r²SCAN on r²SCAN+rVV10 geometries run on slab model of the tetragonal HfO2 (101) surface (P42/nmc, free-standing, 6 cation layers), indexed on a 3.6 × 3.6 × 5.2 Å cell, bare, doped with 1 Ce for Hf per 45 Å² cell, dopants in the outermost cation layer (remark: the same calculation in r2SCAN+rVV10 missed its lab check; the doped film is only metastable) finished: segregation energy from the film's middle (negative if favorable) = -1.199 eV per Ce